orthorhombic Sn2Au3La in Immm, #71 / DFT-r2SCAN / CIELAB lightness L* 83 / CIE 1976 a* coordinate 1 / CIELAB yellow-blue coordinate b* 7 / C* (CIELAB color) 7
Ag2Nb3AsS6 in Amm2 / DFT-r2SCAN / mean atoms-in-molecules (AIM) basin volume for Ag 21.8 Å3 / mean atoms-in-molecules (AIM) basin volume for Nb 12.8 Å3 / mean atoms-in-molecules (AIM) basin volume for As 25.2 Å3 / mean atoms-in-molecules (AIM) basin volume for S 20.6 Å3
orthorhombic InZnON in Pmc2_1, #26 / r²SCAN + spin-orbit coupling / hole-band spin splitting 13 meV / spin splitting of the conduction band 0.00 meV
rhombohedral Al5Ba6N in R-3c, #167 / DFT-r2SCAN / mean atoms-in-molecules (AIM) basin volume for Ba 32.5 Å3 / mean atoms-in-molecules (AIM) basin volume for Al 37.4 Å3 / mean atoms-in-molecules (AIM) basin volume for N 20.0 Å3
Li4Sm3DyTe8 in R-3m / r²SCAN+rVV10 / ab-plane effective electron mass 0.40 m_0 / electron effective mass m_e* along the c direction 0.50 m_0
orthorhombic Zr2B3 in Cmcm, #63 / DFT-r2SCAN / DOS at E_F 0.34 per eV per atom
monoclinic C11H14N2O7S in P2_1, #4 / r²SCAN+rVV10 / E_above_hull 240 meV/atom / cohesive energy of the solid 4.72 eV per atom / theoretical density 1.69 g/cm³
rhombohedral AuSb3 in R-3m, #166 / r²SCAN+rVV10 / calculated bandgap energy 0.0 eV
orthorhombic Ce2RbO4 in Cmcm, #63 / r²SCAN+U / magnetization M 0.1 μB per atom
monoclinic C2H12Cl6N6Sn in C2/c, #15 / r²SCAN+rVV10 / n(Sn 5s) per atom summed over filled states 1.1 / mean energy of the filled tin 5s states measured from the valence band edge -8.02 eV / n(Sn 5p) per atom summed over filled states 1.1 / mean energy of the filled tin 5p states measured from the valence band edge -3.29 eV / n(C 2p) per atom summed over filled states 1.8 / mean energy of the filled carbon 2p states measured from the valence band edge -6.05 eV
Ti6Ga2P in P-62m / DFT-r2SCAN / shear modulus μ 82.8 GPa / Young's modulus E 207 GPa / Poisson coefficient 0.25 / theoretical density 5.32 g/cm³ / bulk modulus (K) 139 GPa / universal anisotropy 0.20
Ca2(CN2)F2 in P-3m1 / r²SCAN shifted to the HSE06 gap / lowest photon energy with direct absorption coefficient α_dir ≥ 1 μm⁻¹ 6.51 eV / calculated onset energy in excess of the band gap E_g 1.11 eV / lowest photon energy with direct absorption coefficient α_dir ≥ 10 μm⁻¹ 6.77 eV / α at 589 nm (direct transitions only) 0.00 per μm / ideal solar conversion efficiency of a 0.5 micron thick PV cell without phonon-assisted absorption 0.0 %